Computed values

[TPSS] MgCdAgInS4 in Cm, #8: median energy of optical transitions = 5.469 eV
[TASK] AgH4WNTe4 in I-4, #82: median energy of optical transitions = 2.994 eV
[TASK] SO3 in P6322, #182: median energy of optical transitions = 6.460 eV
[rev-vdW-DF2] SiNH6F in R3m, #160, at a pressure of 2 GPa: median energy of optical transitions = 9.865 eV
[DFT (r2SCAN)] Mg3BN3 in P4/mmm, #123, (001) biaxial strain, ε = -1%: median energy of optical transitions = 7.910 eV, strain-induced change in total energy = 2.187 meV atom⁻¹, half-trace of the in-plane stress tensor (compression negative) = -3.133 GPa
[DFT (r2SCAN)] ordered Ir2Te1.25S1.75 in P1, #1, (001) biaxial strain, ε = +2.4%: median energy of optical transitions = 2.102 eV, strain-induced change in total energy = 19.97 meV atom⁻¹, half-trace of the in-plane stress tensor (compression negative) = 6.801 GPa
[HSE06+BSE] CsTaF6 in R-3m, on the lattice of RbTaF6: median energy of optical transitions = 12.55 eV
[rev-vdW-DF2] GeH4 in C2/c, #15: median energy of optical transitions = 5.139 eV, E − E(P212121) = 122.6 meV atom⁻¹
[r2SCAN-L] Be6CdHgSe8 in F-43m, on the lattice of Be6CdHgS8: median energy of optical transitions = 6.508 eV
[DFT (PBEsol)] monoclinic fergusonite LuNbO4, (001) biaxial strain, ε = +1.5%: median energy of optical transitions = 8.063 eV, strain-induced change in total energy = 3.103 meV atom⁻¹, half-trace of the in-plane stress tensor (compression negative) = 2.869 GPa
[DFT (PBEsol)] InB2NAsP in Pm, #6: median energy of optical transitions = 4.911 eV
[BEEF-vdW] Ag3GeF7 in R3m, #160: median energy of optical transitions = 8.976 eV